Calculated properties

rearranged form of bare β-Si3N4(0001), recoil ejection of N from the surface, kick 25° from the outward normal at a random open azimuth to the N atom, which has 2 N-Si bonds to the surface and is outermost, 1.50 nm² cell at 0 K | DFT-r2SCAN (remark: not checked against measurements) | energy to remove a neutral N atom to infinity without relaxation 7.46 eV
a-HfO2 (6.7 OH/nm²), surface Hf atom (bonded to 6 O, and to N of the adsorbate; 3.3 Å below the adsorbate-free surface's top heavy atom) beside intact adsorbed N2H4, surface coverage 0.84 nm⁻² | r²SCAN ΔSCF on r²SCAN+rVV10 geometries (remark: its lab check passed, but had no case like this; one small patch, and a learned potential made the glass; less sure for a transition metal in a compound) | XPS chemical shift of Hf 4f7/2 from the substrate component 0.27 eV | initial-state term of ΔEB(Hf 4f7/2) relative to the substrate line 0.18 eV | final-state relaxation term in BE(Hf 4f7/2) − BE(substrate Hf 4f7/2) 0.09 eV
three-step thermal ALD of Mo on the Mo(110) surface with sequential MoF5, CH3CH2I and H2 exposures, doses: 10 Pa for 2 s then 100 Pa for 10 s then 100 Pa for 10 s, with 5 s purges | a mean-field microkinetic model on rev-vdW-DF2 (worse than guessing on published processes) (remark: this model missed its lab check; no growth of Mo; that may be false, as this functional puts deposition too far uphill) | net growth per cycle of molybdenum at a deposition temperature of 200 °C 0.00 atoms/nm²
surface reaction RuO4_ads → RuO3_ads + O_ads on Ru(0001) with 7.9 × 10¹⁴ cm⁻² of preadsorbed CO, cell cross-section 1.02 nm^2 | rev-vdW-DF2 | ruthenium-oxygen distance in the activated complex (bond being broken) 2.28 angstrom | TS imaginary mode frequency with a frozen slab (absolute value) 81 cm-1 | net QTAIM charge on the adsorbate in the transition state -2.08 e | ZPE(TS) − ZPE(reactant state) -0.02 eV
hydroxyl-covered monoclinic ZrO2(-111) with a bridging OH density of 4.5 × 10¹⁴ cm⁻², C atom (in C6H6N; bonded to H and 2 C; one of 4 alike) of the adsorbed product of the step OH* + aniline → NHPh* + H2O, surface coverage 0.75 nm⁻² | r²SCAN on r²SCAN+rVV10 geometries (remark: the product may have lower forms) | atoms-in-molecules (AIM) charge on C in the ground state -0.13 e | atoms-in-molecules (AIM) charge on C with the core vacancy present and its charge counted -1.25 e | adsorbate Bader electron gain in the core-hole state (overstates charge transfer) 0.18 | range of initial-state C 1s core-level shifts among like atoms (max − min) 0.34 eV
ZrB2 (P6/mmm), AlB2 structure, sheared on the (0001) plane in the [2-1-10] direction, all other stresses zero | DFT-r2SCAN (remark: past the first instability in r2SCAN) | Cauchy shear stress at 24.5% shear strain 41.9 GPa | Cauchy shear stress at 28% shear strain 42.6 GPa | Cauchy shear stress at 31.5% shear strain 41.9 GPa | Cauchy shear stress at 35% shear strain 40.1 GPa
*SiH2I2 → *SiHI2 + *H on NbSi2(10-12) (Si-terminated) | rev-vdW-DF2 (remark: not checked against measurements; an adsorbate has partly split) | reaction energy with each species adsorbed separately -0.19 eV
CHNCH on Si-terminated CoSi2(111) | rev-vdW-DF2 | Bader net charge Q_ads -1.29 e | adsorbate-induced work function change, one adsorbate per 1.12 nm² -0.07 eV | ω_max of the adsorbate (harmonic) 3033 cm-1
melt-quenched amorphous InGaZnO4 (quench rate 270 K/ps), O atom (bonded to 3 Ga at 1.82 to 2.09 Å), defect-free quenched configuration #3 | DFT-r2SCAN (remark: such values missed their lab check; a learned potential made the glass) | NQCC C_Q for ¹⁷O 5.13 MHz | EFG asymmetry parameter η 0.06
amorphous indium gallium oxide with an atomic In:Ga ratio of 1:1, O atom (bonded to 3 In; 3.32 Å from the defect) at an O vacancy (charge 0; the missing O was bonded to 1 In and 2 Ga; nearest metals Ga at 1.5 Å, Ga at 1.6 Å, In at 2.3 Å, In at 3.5 Å and Ga at 3.6 Å) | DFT-r2SCAN (remark: such values missed their lab check; a learned potential made the glass; includes a lasting rearrangement of the glass) | NQCC C_Q for ¹⁷O 4.59 MHz | EFG asymmetry parameter η 0.68
MoF3* → MoF2* + F* on the Mo/N-terminated β-Mo2N(001) surface | r²SCAN+rVV10//rev-vdW-DF2 (remark: the same calculation in rev-vdW-DF2 missed its lab check) | activation energy (Ea) relative to the adsorbed reactant state 0.56 eV
Al(Me-amd)(C2H5)2 adsorption on the Al/Ir-terminated (110) surface of IrAl, Me-amd: N,N'-dimethylacetamidinate | detailed balance with unit sticking on r²SCAN+rVV10//rev-vdW-DF2 (remark: the same calculation in rev-vdW-DF2 missed its lab check on binding energies) | log10 k_des(200 °C) in s⁻¹ -3.1 | log10 k_des(300 °C) in s⁻¹ 1.3 | log10 k_des(400 °C) in s⁻¹ 4.3
HI adsorbed on Si-terminated ZrSi2(021) (axes c < a < b) | detailed balance with unit sticking on optB88-vdW//rev-vdW-DF2 (remark: the same calculation in rev-vdW-DF2 missed its lab check on binding energies) | log10 k_des(200 °C) in s⁻¹ 10.0 | log10 k_des(300 °C) in s⁻¹ 10.8 | log10 k_des(400 °C) in s⁻¹ 11.4
Ti(OiPr)4 adsorbed on bare Cu(111), molecular adsorbate, areal density 0.67 nm⁻² | r²SCAN+rVV10 | sum of the net atomic Bader charges over the adsorbate -0.09 e | ΔWF on adsorption -1.83 eV
the reaction Al(CH3CH(CH2)CH3)Cl* → AlCl* + CH3CH(CH2)CH3* on Al/Ni-terminated NiAl(110) | RPBE//rev-vdW-DF2 | activation energy (Ea) relative to the adsorbed reactant state 0.96 eV
gas-phase ion-pair formation e⁻ + Al(NEt2)2 → Al(NEt2)⁺ + NEt2⁻ + e⁻ | B2GP-PLYP-D3(BJ)//ωB97X-D3(BJ) (remark: not checked against measurements) | thermochemical threshold at 0 K 8.88 eV